Computed values

With r2SCAN, we obtain for GdYCu2O4 (P-3m1) an electric field gradient V_zz at Gd of 23.3 ×10²¹ V/m², a η_Q(Gd) of 0.00, an absolute value of the nuclear quadrupole coupling constant of gadolinium of 715 MHz, a highest ν_NQR(Gd) of 358 MHz, an electric field gradient V_zz at Y of 12.5 ×10²¹ V/m² and a η_Q(Y) of 0.00.
With r2SCAN, we obtain for LaMg4Pt (Pmma) a bare plasma frequency ω_pl of 3.34 eV, a Fermi velocity v_F (rms) of 3.74 ×10⁵ m/s, a product of electrical resistivity ρ and carrier mean free path λ of 18.1 ×10⁻¹⁶ Ω m², an ω_p,min of 2.79 eV, a Drude plasma energy (maximum over directions) of 4.05 eV and a best-axis ρλ of 13.2 ×10⁻¹⁶ Ω m².
With r2SCAN, we obtain for ScMgCo (I4mm) an imaginary part of the interband dielectric function at 3 eV of 14 and an imaginary part of the interband dielectric function at 5 eV of 6.0.
Calculations on CsLiMgS2 (I-4m2) with r2SCAN+rVV10 shifted to the HSE06 gap yield an ordinary index n_o at 589 nm (E ⊥ c) of 1.99 and a refractive index along the c axis at 589 nm of 1.98.
Calculations on Cu6ZnIn (Pmm2) with r2SCAN (remark: metallic, and in good metals electrons carry most of the heat) yield a bulk/shear modulus ratio of 3.51, a longitudinal acoustic velocity of 4.57 km s⁻¹, a shear sound velocity of 2.08 km s⁻¹, a Debye velocity of 2.34 km s⁻¹, a θ_Debye of 298 K and a minimum lattice thermal conductivity of 0.88 W/m-K.
With r2SCAN+U, we obtain for TiNbO4 (P-1) a distance to the convex hull of 0.0 meV per atom and a calculated density of 5.02 g/cm3.
Calculations on WMoSe3S (P3m1) with r2SCAN+rVV10 yield a calculated smallest same-k valence-to-conduction gap with SOC of 0.30 eV.
With HSE06, we obtain for loellingite FeAs2 a calculated smallest direct band-gap energy E_g,dir of 1.74 eV and a calculated E_g^SOC of 1.29 eV. Experimentally, it has a band gap of 0.2 eV (marcasite).
With r2SCAN, we obtain for AgGa6Al12 (R-3) a DOS at E_F of 0.37 per eV per atom.
With r2SCAN, we obtain for ScCoRuGe (F-43m) a volume of 14 Å³ per atom.
With r2SCAN+U, we obtain for Cr2F5 (C2/c) a net magnetization of 0.0 Bohr magnetons per atom.
Calculations on RbFeNbSe3 (P21/m) with r2SCAN shifted to the HSE06 gap yield a calculated onset energy in excess of the band gap E_g of 0.06 eV, a photon energy hν at the 10 per micron onset of direct absorption of 0.78 eV, an α at 589 nm (direct transitions only) of 17 per μm and an ideal solar cell efficiency η (thickness L = 0.5 μm, direct absorption) of 21.6 %.
Calculations on Cs2PbI2Br2 (I4/mmm) with r2SCAN shifted to the HSE06 gap+SOC yield a calculated onset energy in excess of the band gap E_g of 0.00 eV, a photon energy hν at the 10 per micron onset of direct absorption of 3.02 eV, an α at 589 nm (direct transitions only) of 3.2 per μm and an ideal solar cell efficiency η (thickness L = 0.5 μm, direct absorption) of 26.5 %.
With r2SCAN, we obtain for AgInGa11 (C2/m) a Bader partial charge averaged over Ag sites of -0.34 e, a Bader partial charge averaged over In sites of 0.31 e and a Bader partial charge averaged over Ga sites of 0.00 e.
Calculations on CsRb3Np2S6 (C2/m) with r2SCAN+rVV10 yield a mean Bader basin volume V_Bader of Cs of 35.3 Å3, a mean Bader basin volume V_Bader of Rb of 29.3 Å3, a mean Bader basin volume V_Bader of Np of 20.0 Å3 and a mean Bader basin volume V_Bader of S of 34.0 Å3.
Calculations on RbLiGa2H8 (R-3) with r2SCAN yield an electron band mass of 0.65 m_e.
Calculations on C6H11BrN2O (P-1) with r2SCAN+rVV10 yield a mean Bader basin volume V_Bader of C of 9.5 Å3, a mean Bader basin volume V_Bader of H of 4.6 Å3, a mean Bader basin volume V_Bader of O of 19.9 Å3, a mean Bader basin volume V_Bader of N of 14.9 Å3 and a mean Bader basin volume V_Bader of Br of 40.3 Å3.
Calculations on perovskite SrNbO2N with r2SCAN yield a VB1–VB2 splitting of 0.44 eV.
With r2SCAN, we obtain for Ba2MgZn3Ga4 (P-4m2) a bare plasma frequency ω_pl of 4.92 eV, a Fermi velocity v_F (rms) of 7.07 ×10⁵ m/s, a product of electrical resistivity ρ and carrier mean free path λ of 14.9 ×10⁻¹⁶ Ω m², an ω_p,min of 4.40 eV, a Drude plasma energy (maximum over directions) of 5.15 eV and a best-axis ρλ of 13.1 ×10⁻¹⁶ Ω m².
With r2SCAN, we obtain for NaCuZrTeSe2 (Cmcm) a bare plasma frequency ω_pl of 0.41 eV, a Fermi velocity v_F (rms) of 2.08 ×10⁵ m/s, a product of electrical resistivity ρ and carrier mean free path λ of 714 ×10⁻¹⁶ Ω m², an ω_p,min of 0.09 eV, a Drude plasma energy (maximum over directions) of 0.63 eV and a best-axis ρλ of 311 ×10⁻¹⁶ Ω m².
Calculations on C10H8N2S2 (P21/c) with r2SCAN+rVV10 yield an electron band mass of 2.00 m_e.
With r2SCAN+rVV10, we obtain for BaCaMgP2 (Cmc21) an elastic constant C44 of 28.1 GPa, an elastic constant C55 of 36.5 GPa and an elastic constant C66 of 45.4 GPa.
With r2SCAN+rVV10, we obtain for Cs3Rb2NpS6 (C2/m) a VB1–VB2 splitting of 0.00 eV.
Calculations on Ti6IrSe2 (P-62m) with r2SCAN yield a calculated E_g^SOC of 0.00 eV.
Calculations on CuMn(SeO4)2 (C2/m) with r2SCAN+U yield a m_h* (∥ b) of 3.3 m_e and an effective hole mass along the crystallographic c axis of 9.6 m_e.
Calculations on B8O (P21/m) with r2SCAN+SOC yield a valence-band spin-splitting energy of 0.00 meV, a valence-band spin-splitting coefficient α of 0.00 eV Å, a spin-splitting energy ΔE (CB) of 0.00 meV and a CB spin-splitting coefficient α of 0.00 eV Å.
With r2SCAN+rVV10, we obtain for C10H8CuN2O6PV (P-1) a shear modulus of elasticity of 9.2 GPa, an elastic modulus of 24.3 GPa, a Poisson's ratio ν of 0.32, a calculated density of 2.18 g/cm3, a modulus of hydrostatic compression of 20.0 GPa and a universal anisotropic index of 3.2.
With r2SCAN, we obtain for Ta2Nb3Al (Cmmm) an imaginary part of the interband dielectric function at 0.5 eV of 120, an imaginary part of the interband dielectric function at 0.75 eV of 65, an imaginary part of the interband dielectric function at 1 eV of 44, an imaginary part of the interband dielectric function at 1.25 eV of 35, an imaginary part of the interband dielectric function at 1.5 eV of 36 and an imaginary part of the interband dielectric function at 2 eV of 26.
With r2SCAN, we obtain for Sr2Rh3AuSn4 (P-4m2) a distance between the nearest rhodium and tin atoms of 2.60 angstrom, a distance between the nearest gold and tin atoms of 2.71 angstrom and a distance between the nearest strontium and rhodium atoms of 3.48 angstrom.
With r2SCAN+U shifted to the HSE06 gap, we obtain for BaSnVF6 (P1) a refractive index for 589 nm light polarised at an angle of 43° to the a-axis of 1.70, a refractive index for 589 nm light polarised at an angle of 49° to the a-axis of 1.72 and a refractive index for 589 nm light polarised at an angle of 21° to the b-axis of 1.75.
With r2SCAN, we obtain for Ti4InBiN2 (P-6m2) a shear modulus of elasticity of 71.0 GPa, an elastic modulus of 181 GPa, a Poisson's ratio ν of 0.28, a calculated density of 7.52 g/cm3, a modulus of hydrostatic compression of 136 GPa and a universal anisotropic index of 0.06.
With HSE06, we obtain for BaCuSn2Se4 (Cmcm) a calculated E_g^SOC of 0.00 eV.